DFT results

Task: estimate the MACE-MPA-0 (machine-learned potential) result for Ni₂PtPdGeSi in No. 99 (-1.6% uniaxial strain along [110]).
Answer: V/N 13.3 Å^3/atom

Task: estimate the hybrid DFT (HSE06) result for CuPtLaCa in No. 38.
Answer: V/N 24.8 Å^3/atom

Q: What does SevenNet-0 (machine-learned potential) give for PdSrSiGe₂ in No. 42?
A: The V/N is 20.3 Å^3/atom.

Q: What does TM give for AlBAs2 in P-4m2 (-1% biaxial strain in the (001) plane)?
A: The V/N is 17.6 Å^3/atom.

Q: What does MACE-MPA-0 (machine-learned potential) give for SnMgNa₂Se₄ in No. 82 (at 2 GPa)?
A: The V/N is 27.3 Å^3/atom.

Q: What does r2SCAN+rVV10 give for CdPb₄Se₂Te₃ in No. 160?
A: The V/N is 30.6 Å^3/atom.

Task: estimate the BLYP result for AuCuCa₂N in No. 123.
Answer: V/N 19.6 Å^3/atom

Q: What does DFT (PBEsol) give for VAlO3 in R-3?
A: The V/N is 9.2 Å^3/atom.

Task: estimate the r2SCAN+rVV10 result for Mg2AgAu4 in I4/mmm.
Answer: V/N 18.5 Å^3/atom

Task: estimate the MACE-MPA-0 (machine-learned potential) result for Ca₂Ba₂As₂O in No. 139.
Answer: V/N 27.7 Å^3/atom

Q: What does DFT (LDA) give for CuY in No. 194?
A: The V/N is 20.7 Å^3/atom.

Q: What does DFT (LDA) give for Cd4Zn2STe5 in P3m1?
A: The V/N is 29.9 Å^3/atom.